First-principles data

DFT-HSE06 gives a neutral platinum monovacancy (11-fold site) in GeNiPt5Si2 (Cm) (pure-element reservoirs, 27-atom supercell) (remark: doubtful: it includes the strain energy of another functional's geometry) a defect formation energy of 1.01 eV. DFT-PBEsol predicts that a neutral zinc monovacancy (14-fold site) in GaY4Zn3 (R-3m) (pure-element reservoirs, 32-atom supercell) has a defect formation energy of 1.11 eV. DFT-r2SCAN predicts that a neutral oxygen interstitial in GeO5SnSr (C2/c) (pure-element reservoirs, 32-atom supercell) (remark: doubtful: it includes the strain energy of another functional's geometry) has a defect formation energy of 1.94 eV. DFT-r2SCAN predicts that a neutral Rh vacancy (site 1 of 3) in SrLa2Rh9 (R-3m) (36-atom cell, from the pure elements) has a defect formation energy of 1.64 eV. DFT-r2SCAN gives a neutral Rh vacancy in Hf3Rh2CuGaAl2 (Cm) (27-atom cell, from the pure elements) a defect formation energy of 2.86 eV. optB86b-vdW predicts that a neutral Li interstitial in K3NaP2O6F2 (P-3m1) (28-atom cell, from the pure elements) (remark: doubtful: it includes the strain energy of another functional's geometry) has a defect formation energy of 1.84 eV. DFT-r2SCAN gives a neutral sulfur monovacancy (site 2 of 3) in ordered InTe0.25S0.75 (Pm) (pure-element reservoirs, 32-atom supercell) a defect formation energy of 2.64 eV. PET-OMat-S (machine-learned potential) predicts that a neutral barium monovacancy in BaGa2Mg5 (Immm) (pure-element reservoirs, 32-atom supercell) has a defect formation energy of 2.58 eV. DFT-PBEsol predicts that a neutral barium monovacancy (10-fold site) in Ba2NaNi3O6 (Fmmm) (pure-element reservoirs, 24-atom supercell) has a defect formation energy of 6.75 eV. vdW-DF2 predicts that a neutral Al-on-Ti antisite (site 3 of 5) in Ti5NbAl2C4 (P3m1) (48-atom cell, from the pure elements) (remark: doubtful: it includes the strain energy of another functional's geometry) has a defect formation energy of 1.53 eV. DFT-HSE06 gives a neutral Sb vacancy (site 4 of 5) in In3GaAlSb5 (Imm2) (30-atom cell, from the pure elements) (remark: doubtful: it includes the strain energy of another functional's geometry) a defect formation energy of 2.96 eV. DFT-HSE06 gives a neutral boron monovacancy in B2Mn3 (P4/mbm) (40-site supercell, μ_Mn at the Mn-rich limit) (remark: doubtful: it includes the strain energy of another functional's geometry) a defect formation energy of 1.87 eV. DFT-HSE06 predicts that a neutral carbon monovacancy in C2InSeZr4 (P-6m2) (pure-element reservoirs, 32-atom supercell) (remark: doubtful: it includes the strain energy of another functional's geometry) has a defect formation energy of 3.52 eV. r²SCAN+SOC predicts that a neutral platinum monovacancy in AlO4Pt (I41md) (pure-element reservoirs, 24-atom supercell) (remark: doubtful: it includes the strain energy of another functional's geometry) has a defect formation energy of 9.00 eV. optB88-vdW gives a neutral tellurium monovacancy (next to 1 Ca and 5 La) in CaLa3Te4 (Cmmm) (pure-element reservoirs, 32-atom supercell) (remark: doubtful: it includes the strain energy of another functional's geometry) a defect formation energy of 4.04 eV. TPSS predicts that a neutral ruthenium monovacancy (14-fold site) in GeRu6Si5 (Pmmm) (pure-element reservoirs, 24-atom supercell) (remark: doubtful: it includes the strain energy of another functional's geometry) has a defect formation energy of 2.46 eV. DFT-HSE06 predicts that a neutral cadmium-on-zinc antisite (site 1 of 5) in Cd2S6SeZn5 (R3m) (pure-element reservoirs, 42-atom supercell) (remark: doubtful: it includes the strain energy of another functional's geometry) has a defect formation energy of 0.44 eV. mBEEF predicts that a neutral molybdenum monovacancy (site 2 of 2) in Cl3MoN (P-1) (pure-element reservoirs, 40-atom supercell) (remark: doubtful: it includes the strain energy of another functional's geometry) has a defect formation energy of 7.40 eV. r²SCAN+rVV10 predicts that a neutral hafnium interstitial in ordered HfS1.25Te0.75 (Pm) (pure-element reservoirs, 24-atom supercell) (remark: doubtful: it includes the strain energy of another functional's geometry) has a defect formation energy of -0.56 eV. r²SCAN+D4 predicts that a neutral arsenic monovacancy (site 7 of 8) in ordered In0.125Ga0.375Al0.5As (Pm) (pure-element reservoirs, 64-atom supercell) (remark: doubtful: it includes the strain energy of another functional's geometry) has a defect formation energy of 3.62 eV. DFT-HSE06 gives a neutral S vacancy (site 1 of 6) in Cd4HgZnS6 (P3m1) (36-atom cell, from the pure elements) (remark: doubtful: it includes the strain energy of another functional's geometry) a defect formation energy of 2.99 eV. AM05 predicts that a neutral scandium monovacancy in OSc3 (P63/mcm) (24-site supercell, μ_Sc at the Sc-rich limit) (remark: doubtful: it includes the strain energy of another functional's geometry) has a defect formation energy of 2.34 eV. PET-OMat-S (machine-learned potential) predicts that a neutral scandium-on-vanadium antisite in Al8ScV4 (I4/mmm) (pure-element reservoirs, 26-atom supercell) has a defect formation energy of 0.68 eV. DFT-r2SCAN predicts that a neutral nitrogen monovacancy (site 1 of 5) in As3In8N5 (P3m1) (pure-element reservoirs, 48-atom supercell) has a defect formation energy of 0.48 eV. DFT (LDA) predicts that a neutral gallium monovacancy in As5Ga2In4P (C2) (pure-element reservoirs, 36-atom supercell) (remark: doubtful: it includes the strain energy of another functional's geometry) has a defect formation energy of 3.45 eV. DFT-HSE06 gives a neutral Hf vacancy in HfZrAu2Ge4 (P4mm) (32-atom cell, from the pure elements) (remark: doubtful: it includes the strain energy of another functional's geometry) a defect formation energy of 3.18 eV. DFT-r2SCAN predicts that a neutral tellurium monovacancy in MgPd5Te (P4/mmm) (pure-element reservoirs, 28-atom supercell) has a defect formation energy of 3.33 eV. DFT-PBEsol gives the neutral oxygen interstitial in HfN3NbTa (P3m1) (pure-element reservoirs, 48-atom supercell) a defect formation energy of 0.97 eV. PET-OMat-S (machine-learned potential) predicts that a neutral Cu vacancy (site 1 of 7) in Cu14ZnGe (Amm2) (48-atom cell, from the pure elements) has a defect formation energy of 1.20 eV. PET-MAD-S 1.6 (machine-learned potential) predicts that a neutral aluminum monovacancy in Al2PdSc4Zn (R-3m) (pure-element reservoirs, 32-atom supercell) has a defect formation energy of 1.55 eV. DFT-HSE06 gives a neutral platinum monovacancy in MgPd8Pt2 (P-1) (pure-element reservoirs, 33-atom supercell) (remark: doubtful: it includes the strain energy of another functional's geometry) a defect formation energy of 1.44 eV. DFT-PBEsol gives a neutral titanium-on-vanadium antisite in O6Ti2V (P42/mnm) (pure-element reservoirs, 36-atom supercell) a defect formation energy of -2.24 eV.